crystal	symmetry	method	average atomic basin volume of sodium from Bader analysis [Å3]	average atomic basin volume of iron from Bader analysis [Å3]	average atomic basin volume of tungsten from Bader analysis [Å3]	average atomic basin volume of oxygen from Bader analysis [Å3]
NaFeW2O8 (sodium iron tungsten oxide)	P2/c	r²SCAN+U	8.1	7.7	8.9	13.4